Computed values

At the DFT-r2SCAN level, a Ga atom (bonded to 5 O; 3.49 Å from the defect) at interstitial H (charge -1; as a hydroxyl; nearest metals Zn at 2.4 Å, Ga at 2.4 Å, Ga at 2.4 Å, Ga at 2.5 Å and Ga at 2.7 Å) in a-In–Ga–Zn–O with cation ratio In:Ga:Zn = 1:4:1 (remark: such values missed their lab check; a learned potential made the glass; metals trap two of the electrons, and in HSE06 such forms are almost never as stable as charge +1; includes a lasting rearrangement of the glass) shows a ⁷¹Ga C_Q of -10.6 MHz and an electric-field-gradient (EFG) asymmetry η of 0.06.
According to DD-PBE0 on HSE06 geometries, cobalt replacing titanium (Co_Ti) in rutile TiO₂ (charge +1, spin 1, about C1 symmetry, nucleus: Co with 6 O at 1.81 to 1.92 Å, part of the defect, 1.81 Å from the atom with the most spin) (remark: transition-metal guests' couplings missed their lab check; this charge is never the stable one; the orbital term is left out, and may be large) has an isotropic hyperfine coupling constant of ⁵⁹Co of -70.6 MHz and a ⁵⁹Co anisotropic HFCC T (A∥ = a_iso + 2T) of -45.8 MHz.
At the rev-vdW-DF2//r2SCAN+rVV10 level, the reaction CBr4(g) → CBr3* + Br* (dissociative adsorption) at the two atoms of one dimer (bare As and bare As) on GaAs(001)-β2(2×4), clean (topmost dimer, cell area 2.55 nm²) (remark: not checked against measurements) shows a reaction energy relative to the separated reactants of -1.04 eV.
According to binary-encounter-Bethe (BEB) theory on G0W0 levels//ωB97X-D3(BJ), gaseous Fe(chd)(CO)3 (name: tricarbonyl(1,3-cyclohexadiene)iron) (remark: not checked against measurements) has a total electron-impact ionization cross section at 50 eV of 25.5 Å², a total electron-impact ionization cross section at 70 eV of 27.8 Å², a total electron-impact ionization cross section at 100 eV of 27.9 Å², a total electron-impact ionization cross section at 200 eV of 23.4 Å², a total electron-impact ionization cross section at 500 eV of 14.4 Å² and a total electron-impact ionization cross section at 1000 eV of 8.92 Å².
At the DFT-r2SCAN level, an O vacancy near the interface of orthorhombic HfO₂(100) on amorphous SiO₂ (at a depth of 5.7 Å in amorphous SiO₂ from interface 1, 2-fold coordinated by Si) (remark: one site in one model; includes a wider rearrangement of the stack; the same calculation in HSE06 missed its lab check) shows an ε(+2/0) − E_VBM (orthorhombic HfO₂) of 1.68 eV.
According to DFT-r2SCAN, an O atom (bonded to 1 In and 2 Ga; to 2 In and 2 Ga without the defect; 3.81 Å from the defect) at an O vacancy (charge 0; the missing O was bonded to 4 In; nearest metals In at 2.0 Å, In at 2.1 Å, In at 2.2 Å, In at 2.6 Å and Ga at 3.5 Å) in amorphous In-Ga-Zn oxide (In:Ga:Zn = 3:1:2) (remark: such values missed their lab check; a learned potential made the glass; includes a lasting rearrangement of the glass) has a NQCC C_Q for ¹⁷O of 3.94 MHz and an electric-field-gradient (EFG) asymmetry η of 0.28.
According to r2SCAN+rVV10//rev-vdW-DF2, the reaction Al(dmap)(CH3)* → Al(dmap)* + CH3* on Al/Cu-terminated θ-CuAl2(101) (dmap: 1-dimethylamino-2-propoxide) (remark: this method puts whole depositions too far uphill) has a reaction energy for separately adsorbed reactants and products of 0.13 eV.
At the DFT-r2SCAN level, an O atom (bonded to 4 Zn; 3.24 Å from the defect) at interstitial H (charge -1; as H on metal; nearest metals Zn at 1.7 Å, Zn at 1.8 Å, Zn at 2.2 Å, Zn at 2.7 Å and Zn at 2.7 Å) in a-In-Zn-O (cation ratio In:Zn = 1:5) (remark: not checked against measurements; a learned potential made the glass; usually not the lowest form at this charge; without the cell's charged background, about 0.2 eV higher per unit of positive charge; with the core hole its sign may differ) shows an O 1s BE shift (initial state only) vs. mean O BE of the defect-free film of -0.30 eV and an initial-state O 1s core-level binding energy shift relative to the same atom in the defect-free structure of -0.14 eV.
According to DFT-r2SCAN, an O atom (bonded to 3 Ga; 3.12 Å from the defect) at interstitial H (charge -1; as a hydroxyl; nearest metals Ga at 2.5 Å, Ga at 2.5 Å, Ga at 2.7 Å, Ga at 2.9 Å and Ga at 3.1 Å) in glassy Ga₂O₃ (remark: not checked against measurements; a learned potential made the glass; metals trap two of the electrons; without the cell's charged background, about 0.2 eV higher per unit of positive charge; with the core hole its sign may differ) has an O 1s BE shift (initial state only) vs. mean O BE of the defect-free film of 0.36 eV and an initial-state O 1s core-level binding energy shift relative to the same atom in the defect-free structure of -0.10 eV.
At the HSE06 on r2SCAN geometries level, an In atom (bonded to 5 O and 1 H; to 6 O without the defect; 1.93 Å from the defect) at interstitial H (charge -1; as H on metal; nearest metals In at 1.8 Å, In at 1.9 Å, Zn at 2.8 Å, Ga at 2.9 Å and Zn at 3.2 Å) in a-In–Ga–Zn–O with cation ratio In:Ga:Zn = 5:1:3 (remark: such values missed their lab check, which had only other elements; a learned potential made the glass; usually not the lowest form at this charge) shows a ¹¹⁵In C_Q of 176 MHz.
According to LAK on r2SCAN geometries, an O atom (bonded to 3 Ga at 1.86 to 1.94 Å) (the lower in coupling of 2 such) in a-In-Ga-O (cation ratio In:Ga = 1:5) (defect-free, melt-quenched sample 7) (remark: such values missed their lab check; a learned potential made the glass) has a NQCC C_Q for ¹⁷O of 4.95 MHz.
At the r2SCAN+rVV10 level, a parallel bilayer of Bi2SeTe2 midway between AbCaB CaBcA and AbCaB AbCaB stacking (registry given bottom first, anions in caps) (remark: not checked against measurements) shows an energy relative to AbCaB CaBcA stacking of 32.38 meV per unit cell and a vdW gap d_vdW (atomic plane to atomic plane) of 3.344 Å.